Computed values

Q: What does r2SCAN-D4/SMD//B3LYP-D4 give for HF2⁻ attack on a Si(OH)F2-OSiH3 cluster representing SiO2 with Si–O bond rupture in aqueous medium (4 further explicit waters, etchant at 1 mol/L, associative path) (remark: this method missed its lab check)?
A: The largest free energy barrier at 25 °C measured from the reactants or any preceding on- or off-pathway minimum is 32.9 kJ/mol and the log10 of the reaction rate per bond in 1/s from the Eyring equation at 25 °C with 1 M etchant is 7.0.

Q: What does HSE06-D3//r2SCAN+rVV10 give for SF6 adsorbed on fluorinated α-Al2O3(0001), with 15.3 bridging F per nm² (coverage 0.73 per nm², intact) (remark: not checked against measurements)?
A: The ΔE_ads (negative means binding) is -0.22 eV.

Task: estimate the r²SCAN result for an O atom (neighbours Ga at 1.86 Å (which has 4 O), Zn at 1.99 Å (4 O), Zn at 2.00 Å (5 O), In at 2.42 Å (6 O); 2.08 Å from the defect) at an O vacancy (charge +2; the missing O was bonded to 2 In and 2 Zn; nearest metals Zn at 2.3 Å, In at 2.4 Å, Zn at 2.5 Å, In at 2.6 Å and Zn at 3.0 Å) in amorphous In-Ga-Zn oxide (In:Ga:Zn = 5:1:6) (remark: such values missed their lab check; a learned potential made the glass; the sign means little, as η is near 1).
Answer: ¹⁷O quadrupole coupling C_Q (eQV_zz/h) -1.08 MHz and electric-field-gradient (EFG) asymmetry η 0.71

Q: What does HSE06 on r2SCAN geometries give for an O atom (bonded to 2 Ga and 1 Zn; to 2 Ga and 2 Zn without the defect; 3.69 Å from the defect) at interstitial H (charge +1; as a hydroxyl; nearest metals Ga at 2.5 Å, Zn at 2.5 Å, Ga at 2.7 Å, Ga at 3.4 Å and In at 3.4 Å) in a-InGaZnO4 (cooling rate 270 K/ps) (remark: such values missed their lab check; a learned potential made the glass)?
A: The ¹⁷O quadrupole coupling C_Q (eQV_zz/h) is -4.63 MHz.

Task: estimate the r2SCAN+rVV10 result for the etch step (*O)3SiF + NH3(g) → (*O)2SiF(NH2) + *OH (NH3 breaking the Si-O back bond) on OH-functionalized amorphous SiO2 at 4.1 OH/nm² (at the Si that starts bonded to F at 1.58, O at 1.60, O at 1.61 and O at 1.63 Å, whose 1.61 Å bond breaks, 1.45 nm² cell) (remark: this method missed its lab check on barriers; a higher saddle may lie on the way; one patch of a glass that a learned potential made; one site of one small amorphous model; the reference surface relaxed to a lower form; the surface is metastable, as it has a lower form).
Answer: activation barrier relative to the adsorbed reactants 1.09 eV, transition state energy E_TS referenced to the free reactants 0.39 eV and reverse barrier 1.07 eV

Task: estimate the PBEsol on r2SCAN+rVV10 geometries result for rutile-phase TiO2 ((111) film at -0.5% biaxial strain, space group C2/m, the ideal rutile cell's axes a ≤ b) (remark: this method missed its lab check).
Answer: a-axis high-frequency permittivity ε_∞ 7.43, relative permittivity at optical frequencies for E ∥ b 7.43 and ε_∞ (E ∥ c) 8.82

Task: estimate the r2SCAN+rVV10 result for an O atom (in C13H17HfO; bonded to C and Hf, and to Ru of the surface) of reacted Hf(MeCp)2Me(OMe) (split into C13H17HfO (on Ru) and CH3 (on Ru)) on clean (0001) surface of ruthenium (coverage 0.63 per nm²) (remark: other products may be lower).
Answer: d_O-C 1.41 Å, d_O-Hf 2.03 Å, distance from adsorbate O to the bonded surface Ru atom 2.21 Å and z − z(top heavy atom of the adsorbate-free surface) 2.2 Å

Q: What does PBEsol give for a pseudomorphic Pb film on the bare ZrN(100) surface (remark: the same calculation in r2SCAN+rVV10 missed its lab check on wetting; the program warned about an electronic state; a layer relaxed to another structure in this method)?
A: The per-atom energy of added monolayer 3 with the unstrained bulk metal as zero is 0.04 eV.

Task: estimate the harmonic transition-state theory on optB88-vdW//rev-vdW-DF2 result for the reaction MoH2Cp2* + O* → MoH2(cyclo[CCHCHCHCH])(Cp)* + OH* on Mo(321) (remark: the same calculation in rev-vdW-DF2 missed its lab check on barriers; a much lower path may exist).
Answer: 200 °C forward rate constant per site at unit coverages, log10(k/s⁻¹) -8.7, 300 °C forward rate constant per site at unit coverages, log10(k/s⁻¹) -4.9, 400 °C forward rate constant per site at unit coverages, log10(k/s⁻¹) -2.2 and log10 of the site-normalized backward rate constant in s⁻¹ at unit coverages, 300 °C -9.3

Q: What does rev-vdW-DF2 give for the dissociation step *(CH3)3CNH2 → *CH3C(CH3)CH3 + *NH2 on the (100) facet of TiN terminated by both N and Ti (remark: not checked against measurements)?
A: The ΔE_r (each adsorbed species calculated separately) is 0.46 eV.

Task: estimate the collision-limit rate theory on PW6B95-D3(BJ)//ωB97X-D3(BJ) result for the ligand-exchange pathway from AlF3 + TiCl4 to AlClF2 + TiCl3F in the gas phase (remark: not checked against measurements; no saddle was found, and the real rate may be far lower).
Answer: log10 k_∞ at 100 °C (upper limit, k_∞ in cm³ molecule⁻¹ s⁻¹) -9.6, log10 k_∞ at 200 °C (upper limit, k_∞ in cm³ molecule⁻¹ s⁻¹) -9.5, log10 k_∞ at 300 °C (upper limit, k_∞ in cm³ molecule⁻¹ s⁻¹) -9.5 and log10 k_∞ at 400 °C (upper limit, k_∞ in cm³ molecule⁻¹ s⁻¹) -9.4

Q: What does HSE06 give for Li2Ta3N5 (space group C2/m) (r2SCAN structure, axes b < c < a)?
A: The ρλ (constant λ, from direction-averaged σ) is 23.0 ×10⁻¹⁶ Ω m².

Task: estimate the HSE06 ΔSCF on r2SCAN geometries result for a Ga atom (neighbours O at 1.86, 1.90, 1.97 and 2.03 Å; H at 1.67 Å; nearest metal Zn at 2.94 Å; 1.67 Å from the defect) at an O vacancy holding two H (charge +2; as one H on metal and a hydroxyl; the missing O was bonded to 3 In and 1 Ga; nearest metals Ga at 1.7 Å, In at 2.3 Å, In at 2.6 Å, In at 2.9 Å and In at 3.3 Å) in a-In–Ga–Zn–O with cation ratio In:Ga:Zn = 3:1:1 (remark: not checked against measurements; a learned potential made the glass; without the cell's charged background, about 0.2 eV higher per unit of positive charge).
Answer: core-electron binding energy shift ΔCEBE of Ga 2p from the Ga mean in the defect-free film 0.16 eV

Task: estimate the PBE0-D3(BJ)//ωB97X-D3(BJ) result for the gas-phase dissociation IrCl3(NH2) → IrCl2(NH2) + Cl (remark: not checked against measurements).
Answer: bond dissociation energy (BDE) at 0 K 2.46 eV

Task: estimate the rev-vdW-DF2 result for an adlayer of Me-amd on Si-terminated CoSi2(111) (1.12 nm² cell, Me-amd: N,N'-dimethylacetamidinate) (remark: not checked against measurements).
Answer: E_f/adsorbate (mean) at 0.9 per nm², gas references CH4, NH3 and H2 3.01 eV, E_f/adsorbate (mean) at 1.8 per nm², gas references CH4, NH3 and H2 3.15 eV, E_f/adsorbate (mean) at 2.7 per nm², gas references CH4, NH3 and H2 3.29 eV and E_f/adsorbate (mean) at 3.6 per nm², gas references CH4, NH3 and H2 3.61 eV

Q: What does r²SCAN give for an O vacancy in amorphous Ga-Zn oxide (Ga:Zn = 5:1) (174-atom sample no. 2, Fermi level at the conduction band minimum, against ½O2) (remark: a learned potential made the glass; not checked against measurements)?
A: The E_f + E_m (lowest formation energy, long-range migration barrier), q = +2 is 4.87 eV.